r2SCAN+D3(BJ) predicts that the (110) surface of MgYPd2 (P4/mmm) (9.5 Å film) has a surface energy of 1.32 J/m². WC gives the (110) surface of PdNi2Zn3 (P4/mmm) (7.8 Å film) (remark: doubtful: it includes the strain energy of another functional's geometry) a surface energy of 1.77 J/m². PBEsol predicts that the (110) surface of Li2SiO3 (Cmc21) (14.0 Å film) has a surface energy of 0.98 J/m². optB88-vdW predicts that the (112̄0) surface plane of rubidium lanthanum selenide (RbLaSe₂) (R3̄m, no. 166) (17.6 Å film) (remark: doubtful: it includes the strain energy of another functional's geometry) has a surface energy of 0.70 J/m².